First-principles data

the transition state of the gas-phase protolysis NiCp2 + HI → NiCpI + CpH, triplet path by ωB97X-D3(BJ) => incipient H–C bond distance 1.91 Å, Mayer's bond order for the nascent hydrogen-carbon bond 0.11
isolated neutral B–Ne atom pair, lowest electronic state found, head-on collision, vs. center-of-mass energy by scalar-relativistic MP2 (remark: not checked against measurements) => internuclear separation at closest approach for E = 1 eV 1.777 Å, internuclear separation at closest approach for E = 3 eV 1.358 Å, internuclear separation at closest approach for E = 10 eV 1.009 Å, internuclear separation at closest approach for E = 30 eV 0.788 Å, internuclear separation at closest approach for E = 100 eV 0.578 Å, internuclear separation at closest approach for E = 300 eV 0.401 Å
NO on CsCl-type RuSi(110) terminated by both Ru and Si by optB88-vdW//rev-vdW-DF2 (remark: the same calculation in rev-vdW-DF2 missed its lab check) => adsorption energy ΔE_ads (exothermic negative) -1.97 eV, reaction energy to form it from the gases NH3, H2O and H2 2.13 eV
SiBrI(a) → SiI(a) + Br(a) on the Si-terminated (112) face of the tetragonal polymorph of MoSi2 by harmonic transition-state theory on r2SCAN+rVV10//rev-vdW-DF2 (remark: the same calculation in rev-vdW-DF2 missed its lab check on barriers) => 200 °C forward rate constant, log10(k/s⁻¹) 10.0, 300 °C forward rate constant, log10(k/s⁻¹) 10.4, 400 °C forward rate constant, log10(k/s⁻¹) 10.7
Si0.5Ge0.5(100), with OH on each dimer's Si and H on its Ge, on alternate sides of the row, recoil ejection of H from the surface, outward normal impulse on an outermost hydrogen atom bound to 1 surface oxygen atom, 1.22 nm² simulation cell at 0 K by r2SCAN+rVV10 on r2SCAN geometries (remark: not checked against measurements) => neutral H removal energy at frozen geometry 4.46 eV
the reaction CH3CCH2* → CH3CCH* + H* on Al-terminated θ-CuAl2(001) by rev-vdW-DF2 => d(C–H) at the transition state for the bond being cleaved 1.76 Å, modulus of the imaginary harmonic frequency of the transition structure on a rigid slab 669 cm⁻¹, net atomic Bader charges summed over the adsorbate in the transition state -2.24 e, ΔZPE‡ (forward) -0.16 eV
C_i near the SiO2/4H-SiC interface, polar (0001) and (000-1) faces, 6.1 Å into the 4H-SiC from interface 2, the C face, (000-1), of 4H-SiC against SiO2, bonded to 1 C + 2 Si at charge +2, bonded to 4 Si at charge -2 by HISS (remark: one site in one model; a lower state of another sort isn't counted; the defect moves or rebonds away from this site; the same calculation in HSE06 missed its lab check) => disproportionation energy U_eff for 2 D^q → D^(q+1) + D^(q−1), q = 0 1.37 eV, disproportionation energy U_eff for 2 D^q → D^(q+1) + D^(q−1), q = -1 0.09 eV
Si(100)-2×1 with the dangling bond of every dimer atom saturated by one H, etch step (*Si)2(*SiH)SnF + HF(g) → (*Si)(*SiH)SnF2 + *SiH (HF breaking the Sn-Si back bond; Sn in place of the reacting Si atom), periodic slab with a lateral area of 1.18 nm² by transition-state theory on rev-vdW-DF2//r2SCAN+rVV10 (remark: r2SCAN+rVV10 missed its lab check on barriers) => log10 of the rate of passage through the TS in s⁻¹ per free site from the gas-phase reactant at 1 Torr and 25 °C -10.9, log10 of the rate of passage through the TS in s⁻¹ per free site from the gas-phase reactant at 1 Torr and 250 °C -4.9, log10 of the rate of passage through the TS in s⁻¹ per free site from the gas-phase reactant at 1 Torr and 600 °C -1.6, common logarithm of the rate coefficient in s⁻¹ for crossing the barrier from the adsorbed state at 25 °C -10.1, common logarithm of the rate coefficient in s⁻¹ for crossing the barrier from the adsorbed state at 250 °C -0.2, common logarithm of the rate coefficient in s⁻¹ for crossing the barrier from the adsorbed state at 600 °C 5.1